First-principles data

crystal & case & theory & remark & NQCC C_Q for ¹⁷O [MHz] & asymmetry parameter of the nuclear quadrupole interaction \\
\hline
amorphous InGaZnO4 & O atom (bonded to 2 Ga and 1 Zn; 3.57 Å from the defect) at interstitial H (charge -1; as a hydroxyl; nearest metals Zn at 2.5 Å, Ga at 2.7 Å, Zn at 2.7 Å, In at 2.8 Å and Zn at 2.8 Å) & r2SCAN meta-GGA & such values missed their lab check; a learned potential made the glass; metals trap two of the electrons, and in HSE06 such forms are almost never as stable as charge +1; includes a lasting rearrangement of the glass & 4.74 & 0.51 \\